Relaxed structures from a DFT study of interstitial C next to interstitial F in Si (Fd-3m)

They can include metastable forms and reference structures, such as a clean host or a free molecule. Learned potentials proposed many of the starting structures, and made any amorphous part.

A periodic cell (CFSi216, charge -1), relaxed in HSE06:
218
Lattice="16.3327 0 0 0 0 16.3327 0 -16.3327 0" pbc="T T T"
Si 14.184 -1.935 0.394
Si 11.756 -15.839 0.465
Si 0.647 -15.672 0.686
Si 6.133 -15.655 0.684
Si 8.95 -13.033 0.7
Si 3.398 -12.933 0.684
Si 14.277 -12.944 0.673
Si 0.681 -10.211 0.682
Si 6.157 -10.24 0.689
Si 11.572 -10.216 0.684
Si 3.404 -7.487 0.685
Si 8.849 -7.481 0.684
Si 14.291 -7.481 0.677
Si 6.127 -4.764 0.682
Si 0.649 -4.732 0.663
Si 11.588 -4.731 0.686
Si 3.397 -2.042 0.677
Si 8.861 -2.028 0.673
C 12.973 -0.723 1.006
Si 15.559 -3.31 1.921
Si 10.388 -14.471 1.999
Si 4.768 -14.291 2.041
Si 2.038 -11.571 2.049
Si 7.544 -11.628 2.03
Si 12.932 -11.579 2.045
Si 4.778 -8.861 2.038
Si 10.208 -8.851 2.041
Si 15.651 -8.844 2.039
Si 2.023 -6.107 2.024
Si 7.487 -6.122 2.049
Si 12.929 -6.121 2.04
Si 4.76 -3.402 2.039
Si 2.038 -0.68 2.04
Si 7.496 -0.683 2.045
Si 15.614 -14.304 2.059
Si 10.221 -3.365 2.059
Si 13.01 -0.761 2.759
F 14.15 -1.901 3.149
Si 8.875 -15.661 3.398
Si 3.4 -15.649 3.398
Si 11.577 -12.958 3.398
Si 0.668 -12.938 3.399
Si 6.135 -12.932 3.399
Si 3.404 -10.206 3.401
Si 8.849 -10.219 3.399
Si 14.291 -10.208 3.401
Si 0.676 -7.474 3.396
Si 6.122 -7.488 3.401
Si 11.565 -7.484 3.398
Si 3.39 -4.76 3.396
Si 8.854 -4.751 3.399
Si 14.28 -4.733 3.374
Si 0.65 -2.031 3.374
Si 6.124 -2.041 3.401
Si 14.345 -15.452 3.687
Si 11.368 -2.096 3.687
Si 7.502 -14.293 4.749
Si 10.21 -11.585 4.749
Si 15.636 -6.103 4.74
Si 2.02 -3.387 4.74
Si 2.044 -14.287 4.766
Si 4.772 -11.565 4.756
Si 15.651 -11.562 4.77
Si 7.482 -8.855 4.756
Si 2.042 -8.837 4.755
Si 12.928 -8.844 4.759
Si 4.753 -6.125 4.755
Si 10.203 -6.127 4.766
Si 7.479 -3.402 4.77
Si 4.761 -0.679 4.759
Si 12.9 -14.163 4.922
Si 12.9 -3.461 4.858
Si 10.079 -0.65 4.922
Si 15.711 -0.651 4.858
Si 6.13 -15.653 6.115
Si 3.408 -12.923 6.116
Si 8.847 -12.931 6.125
Si 0.685 -10.199 6.119
Si 6.123 -10.207 6.124
Si 11.569 -10.214 6.115
Si 3.4 -7.483 6.123
Si 8.84 -7.492 6.116
Si 14.289 -7.475 6.113
Si 0.671 -4.755 6.112
Si 6.115 -4.768 6.119
Si 3.391 -2.04 6.113
Si 0.73 -15.635 6.184
Si 11.551 -15.635 6.186
Si 14.303 -12.849 6.217
Si 11.551 -4.813 6.184
Si 8.765 -2.054 6.217
Si 14.291 -2.042 6.164
Si 4.771 -14.287 7.474
Si 10.19 -14.273 7.524
Si 15.665 -14.275 7.512
Si 2.047 -11.562 7.479
Si 7.485 -11.568 7.484
Si 12.924 -11.515 7.539
Si 10.204 -8.854 7.474
Si 4.762 -8.845 7.485
Si 15.652 -8.834 7.474
Si 12.928 -6.156 7.516
Si 2.034 -6.118 7.476
Si 7.479 -6.13 7.479
Si 4.75 -3.403 7.474
Si 10.191 -3.415 7.512
Si 15.656 -3.406 7.503
Si 2.072 -0.679 7.516
Si 7.432 -0.675 7.539
Si 12.929 -0.679 7.514
Si 6.123 -12.928 8.844
Si 3.404 -10.206 8.848
Si 8.845 -10.206 8.844
Si 0.682 -7.483 8.84
Si 6.123 -7.487 8.848
Si 3.4 -4.765 8.84
Si 3.427 -15.647 8.854
Si 8.826 -15.647 8.868
Si 14.295 -15.643 8.859
Si 0.696 -12.915 8.857
Si 11.564 -12.91 8.868
Si 14.298 -10.169 8.865
Si 11.563 -7.511 8.855
Si 8.831 -4.779 8.857
Si 14.292 -4.774 8.854
Si 0.691 -2.043 8.854
Si 6.086 -2.049 8.865
Si 11.559 -2.046 8.859
Si 2.062 -14.282 10.204
Si 7.471 -14.284 10.222
Si 12.93 -14.281 10.211
Si 4.765 -11.569 10.21
Si 10.201 -11.554 10.222
Si 15.661 -11.547 10.201
Si 2.041 -8.844 10.206
Si 7.485 -8.848 10.21
Si 12.928 -8.842 10.221
Si 4.761 -6.125 10.206
Si 10.199 -6.146 10.204
Si 15.655 -6.134 10.21
Si 2.05 -3.406 10.21
Si 7.464 -3.412 10.202
Si 12.929 -3.41 10.208
Si 4.759 -0.678 10.221
Si 10.197 -0.68 10.211
Si 15.659 -0.679 10.208
Si 14.299 -12.908 11.549
Si 8.825 -2.049 11.549
Si 6.109 -15.651 11.575
Si 11.568 -15.651 11.563
Si 0.7 -15.647 11.551
Si 3.412 -12.928 11.581
Si 8.839 -12.923 11.571
Si 0.688 -10.205 11.575
Si 6.127 -10.21 11.573
Si 11.568 -10.193 11.575
Si 3.404 -7.487 11.568
Si 8.845 -7.496 11.581
Si 14.295 -7.499 11.566
Si 0.688 -4.772 11.561
Si 6.121 -4.771 11.576
Si 11.563 -4.784 11.551
Si 3.416 -2.045 11.566
Si 14.293 -2.044 11.561
Si 10.204 -14.287 12.916
Si 15.67 -14.27 12.886
Si 2.048 -11.568 12.938
Si 7.485 -11.569 12.942
Si 12.936 -11.551 12.91
Si 15.655 -8.851 12.936
Si 4.765 -8.848 12.931
Si 12.926 -6.152 12.904
Si 2.045 -6.128 12.932
Si 7.484 -6.131 12.938
Si 4.768 -3.406 12.936
Si 10.187 -3.421 12.886
Si 15.66 -3.411 12.91
Si 2.069 -0.677 12.904
Si 7.467 -0.687 12.91
Si 12.931 -0.681 12.916
Si 4.765 -14.291 12.952
Si 10.207 -8.848 12.952
Si 8.823 -15.657 14.248
Si 14.32 -15.624 14.229
Si 11.573 -12.907 14.248
Si 14.299 -4.808 14.234
Si 11.54 -2.07 14.229
Si 0.725 -2.05 14.234
Si 3.395 -15.652 14.305
Si 0.68 -12.931 14.29
Si 6.137 -12.934 14.31
Si 3.411 -10.209 14.298
Si 8.85 -10.22 14.31
Si 14.292 -10.211 14.296
Si 0.685 -7.492 14.292
Si 6.126 -7.494 14.298
Si 11.568 -7.478 14.305
Si 3.409 -4.769 14.292
Si 8.848 -4.763 14.29
Si 6.127 -2.043 14.296
Si 12.915 -3.458 15.538
Si 15.708 -0.666 15.537
Si 12.946 -14.258 15.571
Si 15.654 -6.128 15.638
Si 2.045 -3.405 15.638
Si 10.175 -0.697 15.571
Si 2.02 -14.297 15.671
Si 7.508 -14.305 15.657
Si 4.769 -11.574 15.66
Si 10.222 -11.592 15.657
Si 15.65 -11.578 15.659
Si 2.046 -8.85 15.655
Si 7.491 -8.852 15.66
Si 12.931 -8.849 15.657
Si 4.767 -6.129 15.655
Si 10.213 -6.103 15.671
Si 7.494 -3.401 15.659
Si 4.765 -0.682 15.657

A periodic cell (CFSi216, charge -1), relaxed in HSE06:
218
Lattice="16.3327 0 0 0 0 16.3327 0 -16.3327 0" pbc="T T T"
Si 0.676 -15.662 0.692
Si 6.145 -15.657 0.701
Si 11.544 -15.658 0.688
Si 3.412 -12.926 0.692
Si 8.886 -12.923 0.698
Si 14.28 -12.929 0.687
Si 0.679 -10.197 0.687
Si 6.14 -10.193 0.69
Si 11.572 -10.206 0.673
Si 3.408 -7.461 0.688
Si 8.848 -7.484 0.681
Si 14.29 -7.489 0.673
Si 0.674 -4.802 0.698
Si 6.127 -4.765 0.677
Si 11.568 -4.765 0.681
Si 3.408 -2.062 0.701
Si 14.276 -2.057 0.69
Si 8.849 -2.043 0.677
Si 4.774 -14.291 2.044
Si 15.645 -14.292 2.041
Si 2.043 -11.562 2.041
Si 7.508 -11.56 2.034
Si 12.921 -11.566 2.043
Si 4.773 -8.826 2.037
Si 10.21 -8.847 2.039
Si 15.649 -8.838 2.043
Si 7.486 -6.123 2.043
Si 12.93 -6.127 2.039
Si 10.206 -3.403 2.043
Si 15.643 -3.424 2.034
Si 2.042 -0.691 2.044
Si 12.909 -0.689 2.037
Si 10.212 -14.293 2.054
Si 2.044 -6.129 2.054
Si 4.771 -3.418 2.055
Si 7.501 -0.688 2.055
Si 3.404 -15.653 3.395
Si 8.862 -15.653 3.408
Si 14.271 -15.658 3.384
Si 0.678 -12.928 3.394
Si 6.147 -12.923 3.382
Si 11.556 -12.926 3.399
Si 3.408 -10.188 3.384
Si 8.85 -10.201 3.408
Si 14.283 -10.2 3.394
Si 0.677 -7.472 3.399
Si 6.127 -7.476 3.414
Si 11.568 -7.485 3.401
Si 3.404 -4.779 3.408
Si 8.844 -4.761 3.406
Si 14.284 -4.767 3.408
Si 0.673 -2.064 3.382
Si 6.132 -2.049 3.404
Si 11.559 -2.043 3.414
Si 2.041 -14.29 4.748
Si 7.504 -14.285 4.743
Si 12.903 -14.295 4.737
Si 4.785 -11.551 4.719
Si 15.644 -11.561 4.743
Si 2.046 -8.82 4.737
Si 2.035 -3.421 4.743
Si 4.768 -0.684 4.749
Si 15.634 -0.702 4.719
Si 10.203 -11.566 4.769
Si 7.487 -8.841 4.771
Si 12.927 -8.843 4.764
Si 4.764 -6.124 4.785
Si 10.206 -6.123 4.764
Si 15.649 -6.12 4.769
Si 7.486 -3.403 4.775
Si 12.924 -3.404 4.771
Si 10.207 -0.681 4.785
Si 0.651 -15.681 6.062
Si 11.577 -15.652 6.138
Si 6.148 -15.648 6.081
Si 3.431 -12.901 6.062
Si 8.844 -12.929 6.129
Si 14.246 -12.922 6.067
Si 0.673 -10.163 6.067
Si 6.124 -10.208 6.123
Si 11.563 -10.203 6.125
Si 3.403 -7.493 6.138
Si 8.846 -7.477 6.131
Si 14.286 -7.48 6.125
Si 0.679 -4.761 6.129
Si 6.121 -4.751 6.143
Si 11.561 -4.762 6.131
Si 3.398 -2.065 6.081
Si 8.835 -2.038 6.143
Si 14.291 -2.041 6.123
Si 4.796 -14.275 7.404
Si 15.596 -14.306 7.37
Si 2.056 -11.513 7.37
Si 2.025 -0.713 7.404
Si 10.206 -14.29 7.489
Si 7.477 -11.571 7.492
Si 12.927 -11.566 7.471
Si 4.758 -8.868 7.504
Si 10.204 -8.842 7.488
Si 15.65 -8.844 7.471
Si 2.041 -6.123 7.49
Si 7.481 -6.119 7.493
Si 12.925 -6.121 7.488
Si 4.75 -3.38 7.49
Si 10.203 -3.398 7.493
Si 15.654 -3.394 7.492
Si 7.463 -0.666 7.49
Si 12.951 -0.675 7.504
Si 3.215 -15.465 8.631
Si 0.787 -13.037 8.559
Si 8.838 -15.649 8.849
Si 6.11 -12.944 8.839
Si 11.574 -12.93 8.842
Si 8.844 -10.208 8.848
Si 14.323 -10.24 8.829
Si 0.68 -7.491 8.842
Si 6.122 -7.49 8.85
Si 3.399 -4.755 8.849
Si 14.291 -4.761 8.848
Si 0.695 -2.027 8.839
Si 11.573 -2.039 8.85
Si 14.324 -15.633 8.852
Si 3.383 -10.241 8.852
Si 11.568 -7.484 8.851
Si 8.815 -4.732 8.855
Si 6.022 -1.939 8.865
C 1.999 -14.248 9.172
Si 15.745 -11.662 10.087
Si 7.476 -14.289 10.211
Si 12.934 -14.292 10.206
Si 4.75 -11.607 10.225
Si 10.211 -11.569 10.204
Si 2.042 -8.85 10.206
Si 12.948 -8.865 10.189
Si 7.484 -8.85 10.215
Si 4.764 -6.12 10.207
Si 10.194 -6.111 10.203
Si 15.653 -6.128 10.204
Si 2.039 -3.393 10.211
Si 12.933 -3.401 10.215
Si 7.427 -3.344 10.196
Si 10.203 -0.681 10.207
Si 15.691 -0.667 10.225
Si 4.584 -0.501 10.165
Si 1.96 -14.209 10.925
F 0.82 -13.069 11.315
Si 14.321 -12.941 11.539
Si 0.691 -10.238 11.539
Si 11.571 -15.656 11.564
Si 6.096 -15.644 11.563
Si 8.847 -12.93 11.567
Si 6.117 -10.221 11.565
Si 11.581 -10.212 11.562
Si 3.406 -7.488 11.564
Si 8.849 -7.484 11.567
Si 14.295 -7.498 11.562
Si 0.681 -4.764 11.567
Si 6.123 -4.753 11.564
Si 11.567 -4.766 11.567
Si 3.394 -2.013 11.563
Si 8.836 -2.039 11.564
Si 14.304 -2.034 11.565
Si 0.626 -15.852 11.853
Si 3.603 -12.875 11.853
Si 10.211 -14.293 12.925
Si 7.493 -11.57 12.935
Si 12.952 -11.585 12.905
Si 15.668 -8.869 12.905
Si 4.768 -8.844 12.931
Si 10.218 -8.847 12.921
Si 2.043 -6.127 12.925
Si 7.489 -6.117 12.922
Si 12.93 -6.135 12.921
Si 4.762 -3.387 12.915
Si 10.2 -3.406 12.922
Si 15.653 -3.409 12.935
Si 7.47 -0.678 12.915
Si 12.928 -0.685 12.931
Si 15.593 -14.32 13.024
Si 2.071 -11.51 13.024
Si 4.892 -14.321 13.087
Si 2.072 -0.809 13.087
Si 8.841 -15.652 14.28
Si 0.68 -12.93 14.329
Si 11.58 -12.932 14.278
Si 8.856 -10.203 14.284
Si 14.3 -10.217 14.278
Si 0.683 -7.497 14.278
Si 6.132 -7.48 14.282
Si 11.572 -7.489 14.289
Si 3.402 -4.758 14.28
Si 8.848 -4.765 14.29
Si 14.287 -4.773 14.284
Si 6.124 -2.041 14.291
Si 11.563 -2.049 14.282
Si 3.42 -15.669 14.352
Si 14.242 -15.67 14.35
Si 6.206 -12.918 14.382
Si 3.42 -10.158 14.35
Si 0.669 -2.123 14.382
Si 10.221 -11.569 15.639
Si 12.937 -8.854 15.641
Si 7.493 -8.841 15.645
Si 4.768 -6.118 15.639
Si 15.652 -6.138 15.639
Si 7.487 -3.403 15.65
Si 12.925 -3.41 15.645
Si 10.201 -0.685 15.639
Si 2.043 -14.292 15.68
Si 7.54 -14.297 15.704
Si 12.899 -14.293 15.682
Si 4.78 -11.556 15.677
Si 15.648 -11.565 15.669
Si 2.043 -8.816 15.682
Si 10.21 -6.127 15.651
Si 2.047 -3.456 15.704
Si 4.782 -0.698 15.689
Si 15.64 -0.697 15.677
